Computed values

According to HISS+SOC, Cd2Hg3S3Se2 in Imm2 has a computed largest gap near EF of 1.033 eV and a computed HOMO-LUMO gap of 1.033 eV.
At the DFT-HSE06 level, a S atom occupying a Se lattice site (SSe) in a sheet of MgPSe3 (1/24 substitution) shows a computed largest gap near EF of 3.081 eV and a computed HOMO-LUMO gap of 3.081 eV.
At the r²SCAN0 level, InGa4P4Sb in Imm2 shows a computed largest gap near EF of 1.585 eV and a computed HOMO-LUMO gap of 1.585 eV.
According to DFT-HSE06, a Pb atom occupying a Sc lattice site (PbSc) in thortveitite-type scandium digermanate (25% Pb doping) (remark: doubtful: a hybrid seldom loses a moment, so this one has probably kept a false state from its start) has a computed largest gap near EF of 3.700 eV, a computed HOMO-LUMO gap of 0.000 eV, a total magnetization of the cell of 0.000 μB and a largest local magnetic moment (spin contribution) of 0.000 μB.
According to GW (G₀W₀@r²SCAN), ScCr2AlS6 in R3 has a computed largest gap near EF of 2.023 eV and a computed HOMO-LUMO gap of 2.023 eV.
At the DFT-HSE06 level, Sb substituting for Lu in M-type LuTaO4 in C2/c (1 in 4) shows a computed largest gap near EF of 3.907 eV and a computed HOMO-LUMO gap of 3.907 eV.
At the HISS level, a Ge atom occupying an Au lattice site (GeAu) in gold(III) phosphate in C2/c (1/6 substitution) shows a computed largest gap near EF of 2.816 eV, a computed HOMO-LUMO gap of 2.816 eV, a total magnetization of the cell of 1 μB and a largest local magnetic moment (spin contribution) of 0.661 μB.
At the DFT-PBEsol level, a neutral Cd vacancy defect (VCd) in radium cadmium phosphide (RaCd2P2) in I4/mmm (periodic cell with 25 atoms) shows a computed largest gap near EF of 0.299 eV and a computed HOMO-LUMO gap of 0.000 eV.